[r2SCAN] CaNb2O3(PO4)2 (100) (No. 15), outermost layer half a plane of CaO, subsurface O: surface energy per unit area = 0.82 J/m2
[r2SCAN] BiInO3 (111) (No. 15), outermost layer half a plane of O, subsurface Bi: surface energy per unit area = 0.79 J/m2